Within r2SCAN+rVV10, the etch step *Ti + *OH + HCl(g) → *Ti-Cl + H2O(g) (HCl turning OH into H2O) on TiN(111), with a full layer of O in the places of the next N, and H on one O in three (0.93 nm² cell) (remark: a surface atom is also pulled from its site) is found to have a difference in zero-point vibrational energy between the separated products and the separated reactants of 0.05 eV.
The etch step (*NH)(*O)2SiF + H(g) → (*O)2SiHF + *NH• (H• breaking the Si-N back bond, from the Si side; NH in place of one of the site's O neighbours) on α-cristobalite SiO2(101) with 4.9 ≡Si-OH per nm² (one OH per surface Si bearing it) (1.63 nm² cell) was studied in r2SCAN+rVV10 (remark: the product is barely a minimum), where its ΔZPE of reaction (separated reactants → product) equals 0.17 eV.
Within r2SCAN+rVV10, the etch step *AlF2 + HF(g) → *AlF2-F + H (on 1 O) (HF splitting its H-F bond) on fluorinated α-Al2O3(0001), with 5.1 terminal F and 5.1 bridging F per nm² (1.37 nm² cell) (remark: other bonds change too; the product isn't quite the equation's) is found to have a ΔZPE of reaction, from isolated reactants to product of 0.12 eV.
Within r2SCAN+rVV10, the etch step *AlBr + *Br → AlBr2(g) (the Al is an adatom, and takes Br from the terrace) on RuAl(110) with 1.0 Br per nm² on its terrace (1.00 nm² cell) (remark: r2SCAN+rVV10's magnetism here may be an artefact; the open-shell product is less sure) is found to have a zero-point energy correction to the reaction energy, products separated of -0.04 eV.
The etch step *PtF4 + *F → PtF5(g) (the Pt is an adatom, and takes F from the terrace) on Pt(111) with 8.4 F per nm² on its terrace (1.07 nm² cell) was studied in r2SCAN+rVV10 (remark: its electronic state is in doubt; the open-shell product is less sure), where its zero-point energy correction to the reaction energy, products separated equals -0.01 eV.
The reaction Si-H + H2 → Si-H + H2 of one molecule with one Si-H bond in Si44N62H26 supercell representing amorphous SiN:H with 20 at% H (at one 1.48 Å bond picked as typical, with the attacked Si bonded to 1 H and 3 N, and the leaving H to 1 Si) was studied in r2SCAN+rVV10 (remark: the glass is a bond-switching model; an exchange, so it measures only a rearrangement of the glass), where its ZPE-corrected minus uncorrected reaction energy (relative to the free gas and the empty glass, by-product released to the gas phase) equals 0.00 eV.
Within r2SCAN+rVV10, the reaction In-O + HF → In-F + H-O of one molecule with one In-O bond in In2O3 with an amorphous structure (at one 2.3 Å bond picked as typical, with the attacked In bonded to 7 O, and the leaving O to 4 In at angles of 99°, 107° and 121° to the bond) (remark: a learned potential made the glass; other bonds change too; the molecule falls apart with no barrier) is found to have a zero-point energy correction to the reaction energy (relative to the free gas and the empty glass) of 0.10 eV.
The etch step *WOF + *F → WOF2(g) (the W is an adatom, and takes F from the terrace) on W(110) with a terrace F density of 3.5 per nm² (1.13 nm² cell) was studied in r2SCAN+rVV10 (remark: a structure isn't fully relaxed; its electronic state is in doubt; the open-shell product is less sure), where its zero-point energy correction to the reaction energy, products separated equals -0.03 eV.
Within r2SCAN+rVV10, the etch step (*N)2SiF2 + H2O(g) → (*N)SiF2(OH) + *NH (H2O breaking the Si-N back bond; once the site has reacted with 1 HF) on amorphous Si3N4 with 4.3 F and 4.3 NH per nm² (at a site where one Si atom starts bonded to F at 1.58, F at 1.58, N at 1.73, N at 1.74 Å, 1.16 nm² cell) (remark: its edge-sharing tetrahedra may be unusually reactive; one patch of a glass that a learned potential made; one site of one small amorphous model; the surface is metastable, as it has a lower form) is found to have a ΔZPE of reaction (separated reactants → product) of 0.11 eV.
The reaction La-O + H2O → La-OH + H-O of one molecule with one La-O bond in La2Si2O7 with an amorphous structure (at one 2.16 Å bond picked for a low transition state, with the attacked La bonded to 6 O, and the leaving O to 3 La at angles of 127° and 138° to the bond) was studied in r2SCAN+rVV10 (remark: a learned potential made the glass; other bonds change too; the attacked bond doesn't fully break), where its zero-point energy correction to the reaction energy (relative to the free gas and the empty glass) equals 0.09 eV.
The etch step (*Si)2SiF2 + F2(g) → (*Si)SiF3 + *SiF (F2 breaking the Si-Si back bond; once the site has reacted with 1 F2) on mono-F-terminated Si(100)-(2×1) (one F bonded to each dimer atom) (1.18 nm² cell) was studied in r2SCAN+rVV10, where its ΔZPE of reaction (separated reactants → product) equals 0.08 eV.
Within r2SCAN+rVV10, the reaction Hf-O + HCl → Hf-Cl + H-O of one molecule with one Hf-O bond in amorphous HfSiO4 (at one 2 Å bond picked for a low transition state, with the attacked Hf bonded to 6 O, and the leaving O to 1 Si and 1 Hf at an angle of 164° to the bond) (remark: a learned potential made the glass; other bonds change too; the molecule falls apart with no barrier; the attacked bond doesn't fully break) is found to have a zero-point energy correction to the reaction energy (relative to the free gas and the empty glass) of 0.15 eV.
The reaction GeH3* + H* → GeH2* + H2(g) (elimination from an adsorbed fragment; the group's H leaves with the other site's H) at two bonded surface atoms (Ge-GeH3 and Ge-H) on otherwise H-covered Si(110) (1.25 nm² cell) was studied in r2SCAN+rVV10 (remark: the path's product lies well above the lowest), where its zero-point vibrational energy (ZPVE) correction to the reaction energy for forming the separated products equals -0.15 eV.
Within r2SCAN+rVV10, the etch step PF3(g) → F (on 1 Zr) + PF2 (on 1 O and 2 Zr) (PF3 breaking its P-F bond) on pristine (-111) facet of monoclinic-phase ZrO2 (1.33 nm² cell) is found to have a ΔZPE of reaction, from isolated reactants to product of 0.03 eV.
The etch step *CoI + *I → CoI2(g) (the Co is an adatom, and takes I from the terrace) on Co(0001) with a terrace I density of 1.2 per nm² (0.84 nm² cell) was studied in r2SCAN+rVV10 (remark: the open-shell product is less sure), where its zero-point energy correction to the reaction energy, products separated equals -0.02 eV.
Within r2SCAN+rVV10, the reaction SiH2* → SiH* + H* (decomposition of an adsorbed fragment; the group's H moves to a surface Ge atom that is bonded to its site) bridging neighbouring atoms of two dimers in one row (Ge and Ge) on otherwise adsorbate-free Ge(001)-2×1 at +1.5% in-plane strain (2.64 nm² cell) (remark: a state with two lone dangling bonds may have a lower, spin-polarized form) is found to have a zero-point energy correction to the reaction energy of -0.03 eV.